Relaxed structures from a DFT study of a Ga dangling bond (backed by three As) near the interface of HfO2 on GaAs(110)

They can include metastable forms and reference structures, such as a clean host or a free molecule. Learned potentials proposed many of the starting structures, and made any amorphous part.

A reaction's end (As48Ga48H5Hf39O78, charge +1), relaxed in r2SCAN:
218
Lattice="11.3358 0 0 0 12.0234 0 -0.0142 0.5917 27.5038" pbc="T T T"
Ga 8.211 2.267 0.128
As 1.254 0.112 0.298
As 6.896 4.37 0.291
Ga 2.835 2.055 0.436
As 1.316 4.044 0.434
Ga 8.689 10.38 0.491
Ga 8.492 6.169 0.634
Ga 2.666 10.161 0.573
As 1.301 8.083 0.719
As 7.332 8.327 0.655
Ga 2.628 6.025 0.807
Ga 5.843 0.191 2.198
As 9.816 2.181 2.2
Ga 0.019 0.234 2.401
As 4.295 2.123 2.417
Ga 5.655 4.177 2.421
As 4.31 10.247 2.373
Ga 11.302 4.095 2.465
As 4.319 6.211 2.508
Ga 5.696 8.245 2.511
As 9.944 6.147 2.563
As 9.961 10.257 2.557
Ga 11.251 8.205 2.698
As 7.077 0.176 4.348
Ga 8.511 2.163 4.307
As 1.429 0.219 4.426
Ga 2.913 2.167 4.445
As 1.461 4.161 4.411
As 7.077 4.155 4.424
Ga 2.863 10.246 4.401
Ga 2.853 6.194 4.491
Ga 8.468 6.163 4.51
As 7.101 8.204 4.505
Ga 8.495 10.228 4.507
As 1.464 8.214 4.553
As 9.925 2.191 6.339
Ga 0.015 0.197 6.449
Ga 5.683 0.182 6.365
Ga 0.024 4.184 6.398
Ga 5.677 4.178 6.445
As 4.25 10.216 6.427
As 4.269 2.176 6.474
As 4.277 6.192 6.489
As 9.932 6.188 6.471
Ga 0.011 8.2 6.528
Ga 5.668 8.214 6.487
As 9.943 10.207 6.49
Ga 8.507 2.195 8.348
As 1.455 4.199 8.385
Ga 2.829 10.22 8.437
As 7.113 12.194 8.356
As 1.405 0.189 8.486
Ga 2.839 2.175 8.469
As 7.084 4.19 8.451
Ga 2.865 6.201 8.498
Ga 8.503 6.197 8.465
As 1.444 8.191 8.51
As 7.089 8.213 8.49
Ga 8.537 10.196 8.499
As 9.968 2.218 10.328
Ga 5.671 12.201 10.324
Ga 0.056 4.212 10.364
Ga 5.625 4.189 10.44
As 4.237 2.164 10.483
As 4.26 6.22 10.531
As 9.922 6.186 10.463
Ga 0.05 8.15 10.526
Ga 5.647 8.246 10.478
As 4.199 10.229 10.459
As 9.994 10.165 10.508
Ga 0.007 12.222 10.528
Ga 8.498 2.289 12.247
As 7.291 12.19 12.18
As 1.517 4.183 12.332
As 7.027 4.201 12.438
Ga 8.384 6.222 12.377
As 7.026 8.247 12.499
Ga 8.582 10.134 12.501
Ga 2.717 10.233 12.458
Ga 2.887 2.135 12.565
Ga 2.961 6.156 12.648
As 1.45 8.131 12.572
As 1.342 12.246 12.629
Ga 5.686 12.101 13.888
Ga 11.318 4.486 14.148
As 10.006 2.343 14.207
As 9.677 6.244 14.422
Ga 11.175 8.205 14.419
As 4.112 10.28 14.391
As 4.361 2.059 14.537
Ga 5.705 4.18 14.523
Ga 5.573 8.277 14.497
Ga 11.126 12.24 14.631
As 9.786 10.209 14.699
As 4.281 6.184 14.773
H 8.95 2.429 15.286
O 1.163 4.998 15.442
O 6.496 11.717 15.572
H 6.408 8.592 15.826
O 7.031 4.139 15.956
O 0.412 8.008 16.32
O 0.101 0.738 16.516
Hf 4.378 12.047 16.547
Hf 8.342 5.631 16.746
Hf 1.54 6.225 16.823
H 5.745 9.683 16.786
O 8.659 7.919 17.225
O 9.057 3.839 17.337
Hf 10.264 9.063 17.339
Hf 7.378 11.726 17.304
O 3.069 1.242 17.429
O 6.538 6.312 17.424
O 5.844 1.165 17.503
O 5.476 10.281 17.538
O 2.821 10.802 17.508
O 8.527 1.364 17.588
Hf 6.911 2.899 17.615
O 3.21 7.478 17.624
Hf 10.425 2.373 17.65
O 2.877 4.929 17.738
O 5.082 3.788 17.822
O 9.037 10.684 17.825
O 0.194 5.502 18.031
Hf 4.641 5.948 18.001
Hf 1.301 12.19 18.059
O 1.081 2.478 18.223
Hf 3.201 3.04 18.399
Hf 3.646 9.249 18.495
O 0.124 10.405 18.677
O 8.715 5.976 18.759
Hf 7.424 7.582 18.943
O 10.781 0.926 19.109
O 10.652 7.933 19.056
O 5.27 7.757 19.217
O 7.233 11.752 19.405
O 7.161 3.226 19.646
Hf 9.326 11.674 19.65
O 10.419 3.454 19.686
Hf 10.548 5.929 19.65
O 2.169 9.065 19.882
O 7.748 9.28 19.912
O 1.939 0.682 19.979
O 4.356 2.153 20.027
O 4.936 5.226 19.965
O 2.251 3.747 20.073
O 4.288 10.359 20.134
Hf 0.172 9.138 20.394
Hf 0.72 2.408 20.459
Hf 6.317 10.473 20.672
O 7.246 6.829 20.836
Hf 8.776 3.393 20.939
O 8.908 1.232 20.974
Hf 5.538 3.457 20.976
O 0.677 6.391 21.037
O 10.168 10.595 21.105
Hf 3.508 0.61 21.232
O 9.407 5.283 21.233
Hf 5.259 6.775 21.274
O 3.291 7.064 21.45
Hf 2.259 5.166 21.572
O 5.441 12.1 21.606
O 10.059 8.037 21.693
Hf 3.145 9.159 21.759
O 5.301 8.822 21.875
O 0.148 1.276 22.09
O 0.874 3.698 22.122
O 7.219 4.338 22.119
O 4.12 4.299 22.239
O 1.161 8.905 22.243
O 7.575 10.883 22.338
O 3.076 11.062 22.536
O 2.893 1.881 22.562
Hf 8.178 6.26 22.591
O 5.925 2.314 22.706
Hf 9.209 9.566 22.761
Hf 9.653 0.879 22.881
O 9.317 2.978 22.853
Hf 0.205 7.242 23.087
O 5.873 6.503 23.191
O 7.744 8.27 23.343
O 1.778 5.883 23.391
Hf 6.255 12.28 23.413
O 9.992 6.045 23.624
Hf 0.927 2.421 23.759
O 10.036 11.134 23.814
Hf 5.802 8.638 23.924
O 3.533 8.822 23.936
Hf 4.222 3.045 23.962
Hf 7.607 3.184 24.032
O 7.907 1.138 24.064
O 10.264 8.591 24.196
O 5.542 10.598 24.285
O 4.578 0.953 24.482
O 7.81 5.328 24.492
Hf 3.405 11.378 24.549
O 10.701 1.443 24.623
O 1.716 12.441 24.646
O 2.421 3.21 24.83
O 4.007 5.036 24.793
O 0.178 4.217 24.9
O 5.918 3.524 25.018
Hf 5.816 5.676 25.223
O 0.889 7.271 25.178
Hf 2.033 5.247 25.306
O 0.967 9.875 25.33
Hf 9.817 5.091 25.396
Hf 11.309 11.669 25.414
O 5.679 7.618 25.574
Hf 2.557 8.536 25.68
O 8.816 3.373 25.789
Hf 10.737 8.577 26.11
O 3.426 10.319 26.303
O 3.12 6.765 26.426
O 9.739 6.791 26.575
O 10.016 10.43 26.61
H 3.877 2.636 26.784
H 6.409 8.904 26.97
As 7.032 0.708 27.496

A reaction's end (As48Ga48H5Hf39O78, charge +1), relaxed in r2SCAN:
218
Lattice="11.3358 0 0 0 12.0234 0 -0.0142 0.5917 27.5038" pbc="T T T"
Ga 8.207 2.268 0.119
As 1.25 0.11 0.304
As 6.896 4.371 0.292
Ga 2.831 2.052 0.434
As 1.317 4.041 0.433
Ga 8.688 10.38 0.488
Ga 8.495 6.168 0.632
Ga 2.657 10.156 0.578
As 1.293 8.082 0.722
As 7.335 8.324 0.651
Ga 2.622 6.027 0.803
Ga 5.842 0.188 2.196
As 9.814 2.177 2.198
Ga 0.016 0.231 2.401
As 4.296 2.12 2.415
Ga 5.655 4.174 2.416
As 4.309 10.243 2.371
Ga 11.303 4.088 2.458
As 4.318 6.207 2.501
Ga 5.695 8.241 2.498
As 9.947 6.142 2.561
As 9.96 10.254 2.556
Ga 11.249 8.202 2.697
As 7.078 0.17 4.348
Ga 8.512 2.157 4.302
As 1.432 0.213 4.424
Ga 2.915 2.161 4.439
As 7.079 4.148 4.42
As 1.463 4.154 4.406
Ga 2.865 10.24 4.396
Ga 2.853 6.187 4.479
Ga 8.47 6.155 4.502
As 7.105 8.197 4.489
Ga 8.495 10.223 4.501
As 1.466 8.209 4.55
As 9.928 2.181 6.335
Ga 0.019 0.19 6.444
Ga 5.686 0.175 6.364
Ga 0.027 4.174 6.39
Ga 5.68 4.169 6.437
As 4.254 10.209 6.421
As 4.273 2.168 6.469
As 4.279 6.183 6.476
As 9.938 6.179 6.461
Ga 0.014 8.194 6.521
Ga 5.668 8.205 6.458
As 9.947 10.201 6.483
Ga 8.516 2.182 8.346
As 1.46 4.186 8.377
As 7.092 4.178 8.442
Ga 8.511 6.181 8.45
As 7.105 8.204 8.449
Ga 2.833 10.212 8.428
As 7.115 12.186 8.36
Ga 2.845 2.164 8.461
Ga 2.863 6.191 8.476
As 1.446 8.184 8.506
Ga 8.544 10.195 8.489
As 1.411 12.204 8.483
As 9.978 2.2 10.328
Ga 5.68 12.196 10.333
Ga 0.064 4.194 10.355
Ga 5.634 4.172 10.425
As 9.936 6.17 10.444
Ga 5.643 8.234 10.403
As 4.241 2.155 10.477
As 4.266 6.204 10.503
Ga 0.05 8.144 10.519
As 4.205 10.221 10.452
As 9.997 10.162 10.503
Ga 0.027 12.209 10.532
As 7.276 12.2 12.212
Ga 8.519 2.279 12.254
As 1.511 4.155 12.332
As 7.036 4.182 12.426
Ga 8.417 6.175 12.361
As 7.094 8.234 12.39
Ga 2.715 10.213 12.446
Ga 8.603 10.174 12.507
Ga 2.919 2.126 12.573
Ga 2.937 6.133 12.594
As 1.443 8.116 12.565
As 1.362 12.238 12.642
Ga 5.687 12.126 13.946
Ga 5.371 8.177 14.082
As 10.026 2.35 14.215
Ga 0 4.509 14.168
As 9.671 6.249 14.425
Ga 11.181 8.204 14.429
As 4.133 10.252 14.388
Ga 5.727 4.131 14.511
As 4.329 2.064 14.578
Ga 11.131 12.241 14.645
As 4.266 6.131 14.74
As 9.801 10.203 14.688
H 8.971 2.405 15.3
O 1.191 5.1 15.415
O 6.472 11.666 15.61
H 6.503 9.14 15.739
H 7.023 8.602 15.851
O 7.022 4.144 15.958
O 0.401 8.037 16.325
O 0.086 0.728 16.523
Hf 4.375 11.941 16.647
Hf 8.328 5.63 16.751
Hf 1.552 6.272 16.854
O 8.651 7.91 17.207
O 9.054 3.831 17.323
O 6.518 6.367 17.386
Hf 10.245 9.08 17.352
Hf 7.252 11.652 17.4
O 3.087 1.201 17.49
O 5.847 1.213 17.475
O 2.736 10.762 17.484
Hf 6.925 2.887 17.63
O 3.24 7.501 17.628
O 8.52 1.333 17.672
Hf 10.393 2.35 17.664
O 2.89 4.94 17.716
O 5.094 3.808 17.847
O 5.375 10.513 17.776
O 8.983 10.675 17.818
O 0.2 5.53 18.035
Hf 4.645 5.959 18.033
Hf 1.295 12.199 18.073
O 1.081 2.478 18.21
Hf 3.209 3.039 18.396
Hf 3.7 9.304 18.494
O 0.067 10.423 18.688
O 8.694 5.965 18.755
Hf 7.413 7.589 18.956
O 10.802 0.941 19.136
O 10.618 7.943 19.059
O 5.28 7.773 19.24
O 7.25 11.802 19.494
Hf 9.329 11.693 19.631
O 7.157 3.229 19.663
O 10.416 3.47 19.683
Hf 10.537 5.934 19.653
O 2.152 9.074 19.87
O 7.71 9.296 19.887
O 1.927 0.682 19.996
O 4.342 2.155 20.04
O 4.939 5.243 19.98
O 2.25 3.763 20.059
O 4.206 10.373 20.227
Hf 0.164 9.147 20.391
Hf 0.72 2.418 20.455
Hf 6.279 10.486 20.664
O 7.246 6.84 20.845
Hf 8.775 3.398 20.946
O 8.931 1.252 20.984
Hf 5.531 3.457 20.98
O 0.667 6.4 21.033
O 10.142 10.601 21.104
O 9.404 5.291 21.236
Hf 3.491 0.598 21.251
Hf 5.256 6.79 21.294
O 3.285 7.071 21.449
Hf 2.256 5.176 21.568
O 5.427 12.113 21.618
O 10.042 8.04 21.697
Hf 3.126 9.169 21.756
O 5.295 8.827 21.887
O 0.158 1.288 22.098
O 0.88 3.707 22.119
O 7.217 4.344 22.127
O 4.112 4.303 22.241
O 1.141 8.919 22.245
O 7.535 10.858 22.347
O 2.89 1.885 22.58
Hf 8.178 6.268 22.599
O 3.055 11.068 22.577
O 5.925 2.322 22.713
Hf 9.195 9.577 22.759
Hf 9.662 0.895 22.884
O 9.319 2.994 22.866
Hf 0.197 7.253 23.084
O 5.872 6.506 23.202
O 1.773 5.895 23.388
O 7.741 8.27 23.356
Hf 6.253 12.278 23.418
O 9.991 6.05 23.628
Hf 0.932 2.428 23.762
O 10.026 11.144 23.815
Hf 5.8 8.654 23.931
O 3.533 8.813 23.942
Hf 4.22 3.053 23.967
Hf 7.598 3.189 24.028
O 7.905 1.141 24.06
O 10.257 8.601 24.197
O 5.532 10.608 24.309
O 4.582 0.966 24.494
O 7.809 5.331 24.498
O 10.704 1.452 24.628
Hf 3.404 11.396 24.57
O 1.714 12.457 24.671
O 2.422 3.221 24.841
O 4.004 5.049 24.791
O 0.178 4.224 24.901
O 5.915 3.534 25.025
Hf 5.814 5.686 25.222
O 0.884 7.279 25.178
Hf 2.031 5.257 25.3
O 0.963 9.882 25.334
Hf 9.814 5.091 25.395
Hf 11.303 11.675 25.413
O 5.677 7.626 25.58
Hf 2.555 8.541 25.675
O 8.813 3.373 25.794
Hf 10.734 8.581 26.105
O 3.421 10.318 26.317
O 3.114 6.771 26.429
O 9.738 6.791 26.577
O 10.012 10.435 26.613
H 3.878 2.628 26.789
H 6.416 8.894 26.963
As 7.03 0.706 27.497

A reaction's end (As48Ga48H5Hf39O78, charge +1), relaxed in HSE06:
218
Lattice="11.3358 0 0 0 12.0234 0 -0.0142 0.5917 27.5038" pbc="T T T"
Ga 8.215 2.274 0.127
As 1.253 0.111 0.305
As 6.904 4.378 0.295
Ga 2.837 2.053 0.432
As 1.325 4.043 0.429
Ga 8.696 10.383 0.483
Ga 8.507 6.173 0.636
Ga 2.665 10.161 0.578
As 1.293 8.085 0.716
As 7.34 8.325 0.654
Ga 2.629 6.03 0.8
Ga 5.85 0.189 2.199
As 9.818 2.18 2.198
Ga 0.02 0.232 2.406
As 4.301 2.119 2.414
Ga 5.658 4.176 2.42
As 4.314 10.245 2.375
Ga 11.312 4.089 2.461
As 4.321 6.211 2.505
Ga 5.702 8.242 2.506
As 9.958 6.142 2.565
As 9.963 10.254 2.555
Ga 11.254 8.204 2.705
Ga 8.518 2.157 4.308
As 1.435 0.213 4.428
As 7.083 0.17 4.35
Ga 2.923 2.159 4.445
As 7.083 4.148 4.423
As 1.47 4.151 4.41
Ga 2.872 10.241 4.405
Ga 2.86 6.185 4.491
Ga 8.476 6.154 4.509
As 7.109 8.196 4.497
Ga 8.5 10.222 4.507
As 1.475 8.209 4.555
As 9.932 2.179 6.342
Ga 5.694 0.171 6.373
Ga 0.033 4.171 6.398
Ga 5.688 4.166 6.448
As 4.26 10.206 6.432
Ga 0.024 0.187 6.453
As 4.28 2.164 6.476
As 4.286 6.179 6.488
As 9.943 6.176 6.468
Ga 0.021 8.189 6.529
Ga 5.676 8.202 6.475
As 9.952 10.197 6.489
Ga 8.522 2.177 8.358
As 1.467 4.181 8.385
Ga 2.84 10.207 8.445
As 7.122 12.179 8.368
Ga 2.852 2.159 8.471
As 7.097 4.173 8.456
Ga 2.874 6.184 8.499
Ga 8.515 6.179 8.463
As 1.456 8.177 8.512
As 7.104 8.197 8.469
Ga 8.549 10.183 8.499
As 1.416 12.199 8.491
As 9.988 2.196 10.339
Ga 5.681 12.183 10.34
Ga 0.076 4.191 10.369
Ga 5.634 4.168 10.442
Ga 5.651 8.227 10.441
As 4.245 2.146 10.488
As 4.268 6.2 10.531
As 9.943 6.162 10.458
Ga 0.066 8.131 10.529
As 10.013 10.15 10.506
As 4.207 10.21 10.471
Ga 0.031 12.2 10.542
As 7.295 12.176 12.203
Ga 8.507 2.27 12.252
As 1.532 4.16 12.342
As 7.034 4.178 12.445
Ga 8.396 6.194 12.358
As 7.049 8.219 12.435
Ga 8.583 10.118 12.481
Ga 2.752 10.196 12.496
Ga 2.912 2.113 12.581
As 1.462 8.103 12.578
As 1.371 12.214 12.647
Ga 2.981 6.134 12.659
Ga 5.707 12.086 13.937
As 10.02 2.331 14.215
Ga 0.002 4.484 14.163
As 9.67 6.231 14.428
Ga 11.188 8.191 14.423
As 4.18 10.221 14.413
Ga 5.686 4.122 14.517
Ga 5.655 8.236 14.456
As 4.349 2.029 14.562
Ga 11.144 12.233 14.632
As 9.804 10.191 14.689
As 4.324 6.169 14.769
H 8.978 2.372 15.315
O 1.159 5.062 15.439
O 6.508 11.678 15.612
H 6.655 8.522 15.667
O 7.004 4.074 15.974
O 0.437 8.048 16.322
H 8.008 8.389 16.389
O 0.084 0.722 16.528
Hf 4.379 11.934 16.614
Hf 8.293 5.528 16.701
Hf 1.585 6.265 16.825
O 8.581 8.029 17.102
O 9.039 3.787 17.34
Hf 10.394 9.208 17.343
O 6.536 6.324 17.4
Hf 7.227 11.581 17.405
O 3.095 1.215 17.465
O 5.861 1.165 17.488
O 2.766 10.779 17.479
O 3.244 7.497 17.622
Hf 10.39 2.307 17.665
Hf 6.912 2.834 17.657
O 2.898 4.924 17.706
O 8.531 1.29 17.762
O 5.384 10.488 17.762
O 5.097 3.775 17.864
O 9.008 10.678 17.865
Hf 4.64 5.944 17.995
O 0.26 5.583 18.071
Hf 1.332 12.225 18.061
O 1.078 2.469 18.214
Hf 3.208 3.035 18.395
Hf 3.703 9.301 18.477
O 8.738 6.049 18.646
O 0.187 10.394 18.59
Hf 7.36 7.556 18.971
O 10.561 8.008 19.013
O 10.821 0.922 19.146
O 5.257 7.73 19.231
O 7.209 11.803 19.507
Hf 10.535 5.985 19.626
Hf 9.258 11.782 19.645
O 7.162 3.234 19.678
O 10.411 3.463 19.682
O 7.629 9.279 19.845
O 2.156 9.073 19.868
O 1.94 0.696 19.994
O 4.34 2.158 20.048
O 4.93 5.233 19.967
O 2.246 3.764 20.056
O 4.206 10.358 20.218
Hf 0.716 2.426 20.446
Hf 0.167 9.157 20.379
Hf 6.255 10.479 20.675
O 7.219 6.816 20.83
O 8.911 1.285 21.015
Hf 8.779 3.427 20.954
Hf 5.526 3.464 20.972
O 0.659 6.425 21.016
O 10.133 10.604 21.029
O 9.375 5.331 21.188
Hf 3.485 0.619 21.264
Hf 5.223 6.764 21.295
O 3.271 7.076 21.45
Hf 2.239 5.179 21.559
O 5.411 12.114 21.626
O 10.057 8.07 21.668
Hf 3.123 9.176 21.749
O 5.279 8.811 21.88
O 0.149 1.313 22.097
O 0.877 3.717 22.113
O 7.214 4.353 22.129
O 4.114 4.332 22.233
O 1.133 8.934 22.224
O 7.535 10.864 22.334
O 2.884 1.91 22.587
Hf 8.159 6.279 22.599
O 3.047 11.077 22.564
O 5.914 2.337 22.715
Hf 9.204 9.6 22.733
Hf 9.665 0.935 22.911
O 9.316 3.032 22.877
Hf 0.189 7.267 23.07
O 5.879 6.521 23.2
O 7.745 8.287 23.318
O 1.758 5.908 23.374
Hf 6.249 12.294 23.414
O 9.976 6.067 23.606
Hf 0.944 2.441 23.756
O 10.035 11.165 23.787
Hf 5.8 8.661 23.916
O 3.53 8.847 23.945
Hf 4.219 3.07 23.964
Hf 7.592 3.208 24.034
O 7.9 1.164 24.055
O 10.252 8.616 24.175
O 5.534 10.618 24.292
O 4.582 0.971 24.479
O 7.803 5.346 24.495
O 10.717 1.466 24.632
Hf 3.41 11.393 24.56
O 1.718 12.457 24.665
O 2.421 3.244 24.835
O 4.002 5.064 24.783
O 0.178 4.247 24.893
O 5.91 3.556 25.022
Hf 5.808 5.699 25.228
O 0.88 7.296 25.162
Hf 2.026 5.274 25.291
O 0.958 9.887 25.331
Hf 9.812 5.107 25.381
Hf 11.314 11.682 25.411
O 5.691 7.643 25.566
Hf 2.548 8.554 25.68
O 8.811 3.397 25.791
Hf 10.731 8.59 26.088
O 3.417 10.329 26.309
O 3.109 6.782 26.418
O 9.739 6.801 26.564
O 10.011 10.443 26.594
H 3.884 2.621 26.78
H 6.428 8.871 26.962
As 7.037 0.711 27.5

A reaction's end (As48Ga48H5Hf39O78, charge +1), relaxed in HSE06:
218
Lattice="11.3358 0 0 0 12.0234 0 -0.0142 0.5917 27.5038" pbc="T T T"
Ga 8.209 2.266 0.118
As 1.25 0.106 0.306
As 6.902 4.37 0.292
Ga 2.833 2.045 0.434
As 1.324 4.035 0.437
Ga 8.692 10.374 0.48
Ga 8.503 6.163 0.635
Ga 2.66 10.155 0.576
As 1.295 8.078 0.725
As 7.336 8.317 0.65
Ga 2.627 6.022 0.801
Ga 5.847 0.185 2.195
As 9.813 2.175 2.194
Ga 0.015 0.23 2.402
As 4.3 2.115 2.414
Ga 5.657 4.171 2.413
As 4.311 10.242 2.372
Ga 11.306 4.084 2.459
As 4.322 6.206 2.502
Ga 5.698 8.24 2.497
As 9.954 6.138 2.565
As 9.959 10.251 2.554
Ga 11.249 8.201 2.702
As 7.08 0.17 4.347
Ga 8.514 2.156 4.3
As 1.432 0.213 4.423
Ga 2.919 2.159 4.438
As 7.08 4.146 4.418
As 1.466 4.151 4.406
Ga 2.867 10.241 4.394
Ga 2.855 6.185 4.478
Ga 8.471 6.153 4.502
As 7.107 8.196 4.489
Ga 8.496 10.223 4.502
As 1.471 8.209 4.551
As 9.929 2.182 6.334
Ga 0.021 0.19 6.444
Ga 5.689 0.174 6.364
Ga 0.029 4.173 6.389
Ga 5.683 4.168 6.437
As 4.255 10.209 6.421
As 4.276 2.167 6.47
As 4.282 6.183 6.476
As 9.941 6.179 6.461
Ga 0.017 8.194 6.521
Ga 5.67 8.205 6.457
As 9.949 10.201 6.483
Ga 8.518 2.183 8.344
As 1.463 4.187 8.377
As 7.094 4.178 8.444
Ga 8.513 6.182 8.45
As 7.107 8.205 8.447
Ga 2.835 10.213 8.428
As 7.118 12.187 8.36
Ga 2.847 2.164 8.462
Ga 2.866 6.192 8.476
As 1.449 8.185 8.506
Ga 8.548 10.196 8.49
As 1.412 12.204 8.485
As 9.981 2.203 10.325
Ga 5.682 12.197 10.333
Ga 0.067 4.196 10.354
Ga 5.634 4.173 10.426
As 9.939 6.171 10.444
Ga 5.646 8.237 10.402
As 4.243 2.155 10.479
As 4.269 6.208 10.503
Ga 0.054 8.144 10.52
As 4.206 10.224 10.454
As 10.001 10.162 10.503
Ga 0.028 12.211 10.533
As 7.287 12.2 12.205
Ga 8.522 2.284 12.25
As 1.517 4.157 12.331
As 7.035 4.184 12.428
Ga 8.418 6.176 12.36
As 7.097 8.236 12.387
Ga 2.713 10.217 12.446
Ga 8.609 10.173 12.507
Ga 2.92 2.126 12.573
Ga 2.942 6.135 12.594
As 1.446 8.117 12.566
As 1.359 12.242 12.645
Ga 5.702 12.124 13.944
Ga 5.369 8.179 14.076
As 10.029 2.362 14.21
Ga 0.01 4.518 14.168
As 9.676 6.255 14.421
Ga 11.188 8.208 14.433
As 4.139 10.261 14.382
Ga 5.73 4.13 14.518
As 4.34 2.057 14.571
Ga 11.131 12.253 14.648
As 4.266 6.13 14.739
As 9.808 10.209 14.685
H 8.979 2.425 15.298
O 1.186 5.107 15.424
O 6.459 11.664 15.619
H 6.509 9.164 15.715
H 7.007 8.604 15.828
O 7.016 4.144 15.969
O 0.399 8.043 16.326
O 0.085 0.744 16.523
Hf 4.373 11.95 16.646
Hf 8.325 5.629 16.751
Hf 1.557 6.279 16.856
O 8.644 7.911 17.205
O 9.045 3.828 17.327
O 6.519 6.363 17.395
Hf 10.236 9.081 17.353
Hf 7.244 11.65 17.408
O 3.083 1.214 17.484
O 5.85 1.212 17.477
O 2.738 10.777 17.487
Hf 6.923 2.886 17.64
O 3.243 7.504 17.632
O 8.519 1.332 17.684
Hf 10.389 2.351 17.668
O 2.897 4.944 17.711
O 5.367 10.519 17.775
O 8.977 10.676 17.819
O 5.094 3.81 17.863
O 0.213 5.551 18.049
Hf 4.645 5.958 18.038
Hf 1.296 12.215 18.074
O 1.079 2.479 18.216
Hf 3.205 3.045 18.4
Hf 3.696 9.312 18.494
O 8.701 5.968 18.747
O 0.056 10.431 18.687
Hf 7.414 7.584 18.951
O 10.808 0.948 19.134
O 10.614 7.953 19.064
O 5.277 7.765 19.24
O 7.256 11.797 19.496
Hf 9.331 11.704 19.625
O 7.154 3.227 19.672
O 10.414 3.471 19.683
Hf 10.537 5.943 19.657
O 2.149 9.089 19.873
O 7.686 9.291 19.88
O 1.932 0.696 19.996
O 4.336 2.164 20.047
O 4.929 5.246 19.989
O 2.244 3.772 20.056
O 4.211 10.364 20.226
Hf 0.159 9.159 20.392
Hf 0.72 2.425 20.453
Hf 6.278 10.486 20.668
O 7.243 6.835 20.842
Hf 8.773 3.401 20.947
O 8.939 1.256 20.985
Hf 5.526 3.463 20.986
O 0.664 6.392 21.042
O 10.13 10.604 21.099
O 9.395 5.295 21.232
Hf 3.491 0.606 21.256
Hf 5.255 6.804 21.284
O 3.286 7.075 21.452
Hf 2.258 5.175 21.576
O 5.423 12.116 21.616
O 10.051 8.054 21.695
Hf 3.121 9.172 21.758
O 5.287 8.831 21.891
O 0.158 1.298 22.096
O 0.893 3.702 22.123
O 7.215 4.339 22.127
O 4.108 4.295 22.248
O 1.14 8.92 22.239
O 7.525 10.853 22.349
O 2.89 1.883 22.593
Hf 8.169 6.266 22.599
O 3.055 11.073 22.568
O 5.921 2.324 22.72
Hf 9.194 9.581 22.759
Hf 9.665 0.905 22.887
O 9.31 2.995 22.865
Hf 0.192 7.254 23.079
O 5.875 6.514 23.196
O 7.741 8.272 23.349
O 1.77 5.903 23.389
Hf 6.251 12.28 23.415
O 9.981 6.06 23.628
Hf 0.946 2.419 23.759
O 10.022 11.15 23.811
Hf 5.801 8.656 23.928
Hf 4.22 3.048 23.974
Hf 7.595 3.188 24.03
O 3.529 8.844 23.951
O 7.904 1.144 24.052
O 10.255 8.604 24.193
O 5.533 10.611 24.308
O 4.585 0.959 24.489
O 7.806 5.326 24.493
O 10.714 1.45 24.623
Hf 3.411 11.384 24.565
O 1.715 12.442 24.672
O 2.42 3.226 24.843
O 4.002 5.046 24.794
O 0.179 4.234 24.903
O 5.914 3.541 25.024
Hf 5.81 5.686 25.215
O 0.879 7.284 25.176
Hf 2.027 5.257 25.297
O 0.955 9.876 25.343
Hf 9.813 5.094 25.389
Hf 11.305 11.672 25.411
O 5.683 7.626 25.571
Hf 2.546 8.543 25.681
O 8.812 3.379 25.795
Hf 10.732 8.578 26.1
O 3.414 10.318 26.316
O 3.106 6.771 26.425
O 9.738 6.788 26.577
O 10.01 10.433 26.607
H 3.886 2.615 26.788
H 6.424 8.859 26.958
As 7.033 0.702 27.501
